Compound  Symmetry  Case  Functional  Result
rutile-type PdF2  P42/mnm  started as Pnnm  PBEsol+DMFT  long-time d-shell moment in the paramagnet (maximum over sites) 1.854 Bohr magnetons; maximum instantaneous local moment of a d shell 1.894 Bohr magnetons
TaMn$_{2}$Ga  P4/mmm, tetragonal  (001)-plane biaxial strain: +3.6%  PBEsol+DMFT  long-time d-shell moment in the paramagnet (maximum over sites) 1.029 Bohr magnetons; maximum instantaneous local moment of a d shell 2.139 Bohr magnetons; quasiparticle mass enhancement 1/Z 2.317
ZrMo$_{2}$Se$_{8}$  P-3m1, trigonal  -  PBEsol+DMFT  long-time d-shell moment in the paramagnet (maximum over sites) 0.065 Bohr magnetons; maximum instantaneous local moment of a d shell 1.756 Bohr magnetons
TiCrIrZn  F-43m, cubic  -3% strain along [001], no Poisson relaxation  PBEsol+DMFT  long-time d-shell moment in the paramagnet (maximum over sites) 2.994 Bohr magnetons; maximum instantaneous local moment of a d shell 3.317 Bohr magnetons